First-principles data

At the r2SCAN meta-GGA level, rhombohedral Mg<sub>4</sub>RhPd<sub>2</sub>Ag [R-3m] shows a unit-cell parameter a of 4.478 Å and a unit cell dimension c of 21.95 Å. According to HSE06 hybrid DFT, a thin film exposing the (11-20) face of Y<sub>2</sub>AsSb (about 8 Å thick (on the ordered crystal's own axes), with Lu for the outermost Y) has an ionization potential (IP) of 4.26 eV. At the PET-MAD-S 1.6 (machine-learned potential) level, monoclinic ZrMoHfTaC<sub>2</sub>N<sub>2</sub> [C2/m] (remark: doubtful: the cell and its end members may not have kept one structure) shows a ΔE<sub>mix</sub> vs. C2/m Zr<sub>2</sub>HfTaC<sub>2</sub>N<sub>2</sub> and C2/m Mo<sub>2</sub>HfTaC<sub>2</sub>N<sub>2</sub> of -33.66 meV atom⁻¹. At the r2SCAN meta-GGA level, the neutral sulfur vacancy (V<sub>S</sub>) (site 8 of 9) in a sheet of W<sub>2</sub>Mo<sub>3</sub>S<sub>9</sub>Se (30-atom cell) (remark: doubtful) shows an ionization potential (IP) of 5.69 eV. According to PBEsol+D3(BJ), phosphorus incorporated on the arsenic sublattice (P<sub>As</sub>) (site 7 of 8) in monoclinic InAl<sub>3</sub>B<sub>4</sub>As<sub>8</sub> [Cm] (1 in 24) has a density of states within about 0.4 eV of the Fermi energy of 0.092 states/eV per atom. At the r2SCAN meta-GGA level, iron incorporated on the copper sublattice (Fe<sub>Cu</sub>) in cubic ScCoCuSn [F-43m] (1 in 8) shows an energy of substitution of 0.37 eV. At the OFR2 level, monoclinic La<sub>2</sub>NiPdZn [Cm] shows a V/N of 21.0 Å³/atom. According to r²SCAN+rVV10, a neutral O interstitial in Sn2S3Te [P1] (24-atom cell) has a density of states within about 0.4 eV of the Fermi energy of 0.151 states/eV per atom.